Calculated properties

We ran r2SCAN+rVV10 on In substituting for Pd (11-fold site) in Pd2Si (space group P31m) (1 in 18) (remark: doubtful) and found that its substitution energy E_sub is 1.55 eV.
When N substituting for O (site 1 of 4) in La3ScO6 (space group Cmc21) (1 in 24) is calculated with hybrid DFT (HSE06), the cell length a is 9.406 Å, the b-axis length is 11.88 Å, the c-axis length is 5.831 Å, the average distance from the dopant site to its nearest neighbor is 2.116 Å and the ΔV_atom/V_atom is 0.570 %.
When Si_{In} (next to 1 As and 3 P) in ordered In0.5Ga0.5P0.75As0.25 (space group Cm) (25% Si) is calculated with DFT (PBEsol), the computed widest band gap in the vicinity of the Fermi level is 0.610 eV and the computed HOMO-LUMO gap is 0.000 eV.
When Ni_{Cu} in chalcopyrite CuInSe2 (space group I-42d) (25% Ni) is calculated with PBEsol+DMFT, the maximum dynamically screened moment of a d shell in the paramagnetic state is 0.923 μB and the instantaneous d-shell moment (maximum over sites) is 1.038 μB.
We ran DFT (r2SCAN) on ordered In0.5Ga0.25Al0.25P (space group P3m1) and found that its cell length a is 4.006 Å and its c-axis length is 13.23 Å.
When neutral V_{In} (site 1 of 4) in Al3As6In4Sb (space group Cm) (42-atom cell, from the pure elements) is calculated with r2SCAN+rVV10 (remark: doubtful: it includes the strain energy of another functional's geometry), the ΔE_f is 3.84 eV.
When CdCo3N (space group Pm-3m) is calculated with DFT (r2SCAN) (remark: doubtful), the density of electronic states g(E) within roughly 0.4 eV on either side of the Fermi level is 0.583 states/eV per atom.
We ran hybrid DFT (HSE06) on the (100) surface of AuCoCu4Sn6 (space group C2/m) (18.7 Å film) and found that its work function is 4.54 eV.